rhombohedral La$_{6}$IrO$_{12}$ (R-3, #148) / r²SCAN+rVV10 / modulus of rigidity (G) 53 GPa / Young's modulus E 140 GPa
tetragonal Cd$_{8}$Zn$_{23}$CrTe$_{32}$ (P-42m, #111) / r²SCAN+rVV10 / modulus of rigidity (G) 20 GPa / Young's modulus E 52 GPa